DFT results

3R graphite (C), Li at a substitutional site (LiC), 1 of 50 replaced by rMS-RPBEl (remark: doubtful: it includes the strain energy of another functional's geometry) => energy of substitution 6.57 eV
Ca2NNiPt (P4/mmm, No. 123), Sn on the Pt site (SnPt), 1 of 6 replaced by SG4 => energy of substitution 0.43 eV
Al2C (P-3m1, No. 164), Sn on the Al site (SnAl), 1 of 18 replaced by DFT-PBEsol (remark: doubtful) => energy of substitution 1.46 eV
A15 CoV3, Nb on the vanadium site (Nb_V), 1 of 24 replaced by SevenNet-0 (machine-learned potential) => energy of substitution 0.60 eV